First-principles data

Compound; System; Functional; Remark; Magnitude of the difference between its faces' vacuum levels [eV]
a free-standing (010) film of 6 cation layers cut from antipolar orthorhombic (Pbca) HfO2; indexed on a 10.0 × 5.2 × 5.0 Å cell, with 2 × (O replaced by NH) on each face per 50 Å² cell; LDA on r²SCAN+rVV10 geometries; "not checked against measurements; sensitive to the arrangement of H"; 0.00